First-principles data

When AgCuAl2 in Cm is calculated with DFT-PBE, the shortest Ag nearest-neighbour distance is 2.653 Å and the distance from Ag to its farthest first-shell neighbor is 3.019 Å.
We ran DFT-PBEsol on SnCuInAg in Pm and found that its shortest Ag nearest-neighbour distance is 2.667 Å and its distance from Ag to its farthest first-shell neighbor is 3.338 Å.
When GaAgOTe in R3m (at 8 GPa) is calculated with DFT (LDA) (remark: doubtful), the shortest Ag nearest-neighbour distance is 2.837 Å and the distance from Ag to its farthest first-shell neighbor is 3.055 Å.